DFT results

* O vacancy near the interface of an amorphous HfO2 layer on a WSe2 monolayer, 2.0 Å into the amorphous HfO2 from interface 1, total charge +1, reaction: H in the O vacancy → the vacancy + H on a nearby anion: HISS + transition-state theory with a kT/h prefactor (remark: one path at one site in one model; not checked against measurements) log10 of the zero-point-energy-corrected forward reaction frequency in Hz (s⁻¹) at 125 °C -23.3, log10 of the zero-point-energy-corrected forward reaction frequency in Hz (s⁻¹) at 400 °C -8.3, zero-point-corrected log10 of the reverse reaction rate in s⁻¹ at 125 °C 7.6, zero-point-corrected log10 of the reverse reaction rate in s⁻¹ at 400 °C 10.0
* an O vacancy near the interface of amorphous HfO2 on amorphous In3GaZn2O8, 1.2 Å into the amorphous HfO2 from interface 2, total charge +2, reaction: H in the O vacancy + H on a nearby anion → the vacancy + H2: r2SCAN + transition-state theory with a kT/h prefactor (remark: one path at one site in one model; an end point may not be fully relaxed; may include a change elsewhere in the stack; the reactants have a lower arrangement; not checked against measurements) log10 of the zero-point-energy-corrected forward reaction frequency in Hz (s⁻¹) at 125 °C 7.3, log10 of the zero-point-energy-corrected forward reaction frequency in Hz (s⁻¹) at 400 °C 9.8
* N vacancy near the interface of Si3N4 deposited on the polar faces of GaN, 1.5 Å into the amorphous Si3N4 from interface 1, the Ga face, (0001), of GaN against Si3N4, total charge +2, reaction: H in the N vacancy → the vacancy + H on a nearby anion: HSE06 + transition-state theory with a kT/h prefactor (remark: one path at one site in one model; not checked against measurements) log10 of the zero-point-energy-corrected forward reaction frequency in Hz (s⁻¹) at 125 °C -5.0, log10 of the zero-point-energy-corrected forward reaction frequency in Hz (s⁻¹) at 400 °C 2.5, zero-point-corrected log10 of the reverse reaction rate in s⁻¹ at 125 °C -13.9, zero-point-corrected log10 of the reverse reaction rate in s⁻¹ at 400 °C -2.7
* oxygen vacancy near the a-Al2O3/a-InGa3Zn2O8 interface, 2.0 Å into the amorphous Al2O3 from interface 1, total charge +1, reaction: H in the O vacancy → the vacancy + H on a nearby anion: HISS + transition-state theory with a kT/h prefactor (remark: one path at one site in one model; not checked against measurements) log10 of the zero-point-energy-corrected forward reaction frequency in Hz (s⁻¹) at 125 °C -20.7, log10 of the zero-point-energy-corrected forward reaction frequency in Hz (s⁻¹) at 400 °C -6.7
* silicon dangling bond with two Si neighbors and one O neighbor, near the interface between Si(001) and SiO2, 1.2 Å into the Si from interface 1, total charge 0, reaction: Si• + HF → Si-F + H: HISS + transition-state theory with a kT/h prefactor (remark: one path at one site in one model; the released atom ends up bonded, not free; not checked against measurements) log10 of the zero-point-energy-corrected forward reaction frequency in Hz (s⁻¹) at 125 °C 2.1, log10 of the zero-point-energy-corrected forward reaction frequency in Hz (s⁻¹) at 400 °C 6.7, zero-point-corrected log10 of the reverse reaction rate in s⁻¹ at 125 °C -12.0, zero-point-corrected log10 of the reverse reaction rate in s⁻¹ at 400 °C -1.6
* O vacancy near where SiO2 meets the (11-20) face of 4H-SiC, 0.0 Å into the amorphous SiO2 from interface 1, total charge 0, reaction: Si-Si + H2O → Si-OH + H-Si: HISS + transition-state theory with a kT/h prefactor (remark: one path at one site in one model; an end point may not be fully relaxed; may include a change elsewhere in the stack; the path dips below its start; not checked against measurements) log10 of the zero-point-energy-corrected forward reaction frequency in Hz (s⁻¹) at 125 °C -1.8, log10 of the zero-point-energy-corrected forward reaction frequency in Hz (s⁻¹) at 400 °C 4.5
* Si dangling bond back-bonded to three Si atoms near the interface of a Si(001)/SiO2/HfO2 stack, 0.6 Å into the Si from interface 4, the lower (001) face of Si against SiO2, total charge 0, reaction: Si• + HF → Si-F + H: RPBE + transition-state theory with a kT/h prefactor (remark: one path at one site in one model; the released atom ends up bonded, not free; the reactants have a lower arrangement; not checked against measurements) log10 of the zero-point-energy-corrected forward reaction frequency in Hz (s⁻¹) at 125 °C 1.2, log10 of the zero-point-energy-corrected forward reaction frequency in Hz (s⁻¹) at 400 °C 6.2
* regular Si-O bond near the a-SiO2/a-InGaZnO4 interface, 0.4 Å into the amorphous InGaZnO4 from interface 1, total charge 0, reaction: Si-O + H2 → Si-H + H-O: HSE06 + transition-state theory with a kT/h prefactor (remark: one path at one site in one model; not checked against measurements) log10 of the zero-point-energy-corrected forward reaction frequency in Hz (s⁻¹) at 125 °C -8.5, log10 of the zero-point-energy-corrected forward reaction frequency in Hz (s⁻¹) at 400 °C 0.4, zero-point-corrected log10 of the reverse reaction rate in s⁻¹ at 125 °C -8.6, zero-point-corrected log10 of the reverse reaction rate in s⁻¹ at 400 °C 0.4
* Ge dangling bond bonded to two Si atoms and one Ge atom near the interface between SiO2 and fully relaxed Si0.75Ge0.25(001), 0.9 Å into the Si0.75Ge0.25 from interface 1, total charge 0, reaction: Ge• + H2 → Ge-H + H: r2SCAN+rVV10 + transition-state theory with a kT/h prefactor (remark: one path at one site in one model; the released atom ends up bonded, not free; an end point may not be fully relaxed; the same calculation in HSE06 missed its lab check) log10 of the zero-point-energy-corrected forward reaction frequency in Hz (s⁻¹) at 125 °C -1.8, log10 of the zero-point-energy-corrected forward reaction frequency in Hz (s⁻¹) at 400 °C 4.4, zero-point-corrected log10 of the reverse reaction rate in s⁻¹ at 125 °C 7.8, zero-point-corrected log10 of the reverse reaction rate in s⁻¹ at 400 °C 10.1
* unsaturated As bond with As, Ga and In back-bonds, one each, near the interface of Al2O3 on As-terminated In0.5Ga0.5As(001), 1.4 Å into the In0.5Ga0.5As from interface 2, the lower As-terminated (001) face of In0.5Ga0.5As against Al2O3, total charge 0, reaction: As• + NH3 → As-NH2 + H: HISS + transition-state theory with a kT/h prefactor (remark: one path at one site in one model; the bonds that change differ from those named; the released atom ends up bonded, not free; not checked against measurements) log10 of the zero-point-energy-corrected forward reaction frequency in Hz (s⁻¹) at 125 °C 2.3, log10 of the zero-point-energy-corrected forward reaction frequency in Hz (s⁻¹) at 400 °C 6.9
* oxygen vacancy near the a-HfO2/a-InGaZn4O7 interface, 2.7 Å into the amorphous InGaZn4O7 from interface 1, total charge +1, reaction: H in the O vacancy → the vacancy + H on a nearby anion: HSE06 + transition-state theory with a kT/h prefactor (remark: one path at one site in one model; the reactants have a lower arrangement; not checked against measurements) log10 of the zero-point-energy-corrected forward reaction frequency in Hz (s⁻¹) at 125 °C -2.0, log10 of the zero-point-energy-corrected forward reaction frequency in Hz (s⁻¹) at 400 °C 4.3
* dangling bond on a Si atom with two Si-Ge bonds and one Si-O bond near the interface of a HfO2/SiO2 gate stack on Si0.75Ge0.25(001) pseudomorphically strained to Si, 0.4 Å into the Si0.75Ge0.25 from interface 4, the lower (001) face of Si0.75Ge0.25 against SiO2, total charge +1, reaction: Si-H + H in a bond of the channel → bare Si + H2: HSE06 + transition-state theory with a kT/h prefactor (remark: one path at one site in one model; this method missed its lab check) log10 of the zero-point-energy-corrected forward reaction frequency in Hz (s⁻¹) at 125 °C -1.9, log10 of the zero-point-energy-corrected forward reaction frequency in Hz (s⁻¹) at 400 °C 4.4, zero-point-corrected log10 of the reverse reaction rate in s⁻¹ at 125 °C 3.0, zero-point-corrected log10 of the reverse reaction rate in s⁻¹ at 400 °C 7.3
* O vacancy near the interface between monoclinic HfO2(001) and amorphous SiO2, HfO2 on top, 0.2 Å into the monoclinic HfO2 from interface 1, total charge +2, reaction: H in the O vacancy + H on a nearby anion → the vacancy + H2: HISS + transition-state theory with a kT/h prefactor (remark: one path at one site in one model; the bonds that change differ from those named; may include a change elsewhere in the stack; more than one step, with one saddle converged; not checked against measurements) log10 of the zero-point-energy-corrected forward reaction frequency in Hz (s⁻¹) at 125 °C -20.1, log10 of the zero-point-energy-corrected forward reaction frequency in Hz (s⁻¹) at 400 °C -6.4, zero-point-corrected log10 of the reverse reaction rate in s⁻¹ at 125 °C -42.8, zero-point-corrected log10 of the reverse reaction rate in s⁻¹ at 400 °C -19.8
* O vacancy near the interface of SiO2 deposited on the polar faces of GaN, 0.7 Å into the amorphous SiO2 from interface 1, the Ga face, (0001), of GaN against SiO2, total charge +1, reaction: H in the O vacancy → the vacancy + H on a nearby anion: HSE06 + transition-state theory with a kT/h prefactor (remark: one path at one site in one model; not checked against measurements) log10 of the zero-point-energy-corrected forward reaction frequency in Hz (s⁻¹) at 125 °C -15.1, log10 of the zero-point-energy-corrected forward reaction frequency in Hz (s⁻¹) at 400 °C -3.4, zero-point-corrected log10 of the reverse reaction rate in s⁻¹ at 125 °C -6.8, zero-point-corrected log10 of the reverse reaction rate in s⁻¹ at 400 °C 1.5
* regular Hf-O bond near the a-HfO2/a-In2O3 interface, 2.0 Å into the amorphous HfO2 from interface 1, total charge 0, reaction: Hf-O + H2 → Hf-H + H-O: HSE06 + transition-state theory with a kT/h prefactor (remark: one path at one site in one model; may include a change elsewhere in the stack; not checked against measurements) log10 of the zero-point-energy-corrected forward reaction frequency in Hz (s⁻¹) at 125 °C 2.8, log10 of the zero-point-energy-corrected forward reaction frequency in Hz (s⁻¹) at 400 °C 7.2, zero-point-corrected log10 of the reverse reaction rate in s⁻¹ at 125 °C 7.1, zero-point-corrected log10 of the reverse reaction rate in s⁻¹ at 400 °C 9.7
* oxygen vacancy near the a-HfO2/a-Al2O3 interface, 0.1 Å into the amorphous Al2O3 from interface 1, total charge +2, reaction: H in the O vacancy + H on a nearby anion → the vacancy + H2: HSE06 + transition-state theory with a kT/h prefactor (remark: one path at one site in one model; not checked against measurements) log10 of the zero-point-energy-corrected forward reaction frequency in Hz (s⁻¹) at 125 °C 9.5, log10 of the zero-point-energy-corrected forward reaction frequency in Hz (s⁻¹) at 400 °C 11.1, zero-point-corrected log10 of the reverse reaction rate in s⁻¹ at 125 °C -3.0, zero-point-corrected log10 of the reverse reaction rate in s⁻¹ at 400 °C 3.7
* two-Si-backed N dangling-bond trap near the Si3N4-on-Si(001) interface, 0.1 Å into the Si from interface 2, total charge 0, reaction: N-H → bare N + H in a nearby bond: RPBE + transition-state theory with a kT/h prefactor (remark: one path at one site in one model; not checked against measurements) log10 of the zero-point-energy-corrected forward reaction frequency in Hz (s⁻¹) at 125 °C -15.9, log10 of the zero-point-energy-corrected forward reaction frequency in Hz (s⁻¹) at 400 °C -3.9, zero-point-corrected log10 of the reverse reaction rate in s⁻¹ at 125 °C 3.8, zero-point-corrected log10 of the reverse reaction rate in s⁻¹ at 400 °C 7.7
* Ge dangling bond bonded to two Si atoms and one Ge atom near the interface between SiO2 and fully relaxed Si0.5Ge0.5(001), 0.9 Å into the Si0.5Ge0.5 from interface 1, total charge +1, reaction: Ge-H + H on an anion → bare Ge + H2: r2SCAN + transition-state theory with a kT/h prefactor (remark: one path at one site in one model; the reactants have a lower arrangement; the same calculation in HSE06 missed its lab check) log10 of the zero-point-energy-corrected forward reaction frequency in Hz (s⁻¹) at 125 °C 7.7, log10 of the zero-point-energy-corrected forward reaction frequency in Hz (s⁻¹) at 400 °C 10.0
* dangling bond on a silicon atom with two nitrogen and one oxygen nearest neighbors, in the vicinity of the Si2N2O/Si(001) interface, 3.5 Å into the amorphous Si2N2O from interface 1, total charge 0, reaction: Si-H + H2O → Si-OH + H2: r2SCAN + transition-state theory with a kT/h prefactor (remark: one path at one site in one model; not checked against measurements) log10 of the zero-point-energy-corrected forward reaction frequency in Hz (s⁻¹) at 125 °C -5.7, log10 of the zero-point-energy-corrected forward reaction frequency in Hz (s⁻¹) at 400 °C 2.1, zero-point-corrected log10 of the reverse reaction rate in s⁻¹ at 125 °C -8.9, zero-point-corrected log10 of the reverse reaction rate in s⁻¹ at 400 °C 0.3
* regular O atom near the interface of amorphous Al2O3 on β-Ga2O3(-201), 1.4 Å into the amorphous Al2O3 from interface 1, total charge +1, reaction: O-H → H on another O, sought towards the channel's middle: HISS + transition-state theory with a kT/h prefactor (remark: one path at one site in one model; not checked against measurements) log10 of the zero-point-energy-corrected forward reaction frequency in Hz (s⁻¹) at 125 °C 9.5, log10 of the zero-point-energy-corrected forward reaction frequency in Hz (s⁻¹) at 400 °C 11.1, zero-point-corrected log10 of the reverse reaction rate in s⁻¹ at 125 °C 6.2, zero-point-corrected log10 of the reverse reaction rate in s⁻¹ at 400 °C 9.2
* a regular O atom near the interface of amorphous Al2O3 on ZnO(11-20), 3.5 Å into the amorphous Al2O3 from interface 2, total charge +1, reaction: O-H → H on another O, sought towards the channel's middle: HSE06 + transition-state theory with a kT/h prefactor (remark: one path at one site in one model; the bonds that change differ from those named; not checked against measurements) log10 of the zero-point-energy-corrected forward reaction frequency in Hz (s⁻¹) at 125 °C 10.9, log10 of the zero-point-energy-corrected forward reaction frequency in Hz (s⁻¹) at 400 °C 12.0, zero-point-corrected log10 of the reverse reaction rate in s⁻¹ at 125 °C 2.6, zero-point-corrected log10 of the reverse reaction rate in s⁻¹ at 400 °C 7.1
* non-defect O atom near the interface of a-InGaZnO4 with an a-HfO2 overlayer, 6.5 Å into the amorphous InGaZnO4 from interface 2, total charge +1, reaction: O-H → H on another O, sought towards the channel's middle: HISS + transition-state theory with a kT/h prefactor (remark: one path at one site in one model; not checked against measurements) log10 of the zero-point-energy-corrected forward reaction frequency in Hz (s⁻¹) at 125 °C 9.5, log10 of the zero-point-energy-corrected forward reaction frequency in Hz (s⁻¹) at 400 °C 11.1, zero-point-corrected log10 of the reverse reaction rate in s⁻¹ at 125 °C 3.1, zero-point-corrected log10 of the reverse reaction rate in s⁻¹ at 400 °C 7.3
* near-interface Si dangling bond with three C back-bonds at Al2O3/4H-SiC(0001), 0.8 Å into the 4H-SiC from interface 1, the Si face, (0001), of 4H-SiC against Al2O3, total charge 0, reaction: Si-H → bare Si + H in a nearby bond: HISS + transition-state theory with a kT/h prefactor (remark: one path at one site in one model; the bonds that change differ from those named; the same calculation in HSE06 missed its lab check) log10 of the zero-point-energy-corrected forward reaction frequency in Hz (s⁻¹) at 125 °C -43.9, log10 of the zero-point-energy-corrected forward reaction frequency in Hz (s⁻¹) at 400 °C -20.5, zero-point-corrected log10 of the reverse reaction rate in s⁻¹ at 125 °C 7.8, zero-point-corrected log10 of the reverse reaction rate in s⁻¹ at 400 °C 10.1
* an N dangling bond (backed by three Ga) near the interface of Al2SiO5 on GaN(0001), 1.0 Å into the GaN from interface 2, the N face, (000-1), of GaN against Al2SiO5, total charge 0, reaction: N• + H2 → N-H + H: RPBE + transition-state theory with a kT/h prefactor (remark: one path at one site in one model; not checked against measurements) log10 of the zero-point-energy-corrected forward reaction frequency in Hz (s⁻¹) at 125 °C 10.8, log10 of the zero-point-energy-corrected forward reaction frequency in Hz (s⁻¹) at 400 °C 11.9, zero-point-corrected log10 of the reverse reaction rate in s⁻¹ at 125 °C 6.8, zero-point-corrected log10 of the reverse reaction rate in s⁻¹ at 400 °C 9.5